According to PET-MAD-S 1.6 (machine-learned potential), InGaP₂ (R3m, rhombohedral) (in the unit cell of InGaAs₂) has a lowest optical phonon at the zone centre (negative if imaginary) of 73.16 cm⁻¹.
According to GGA-PBE, zinc blende AlP (uniaxial strain ∥ [001]: -1.5%) has an energy relative to the unstrained cell of 1.249 meV/atom and a uniaxial stress, positive in tension of -1.238 GPa.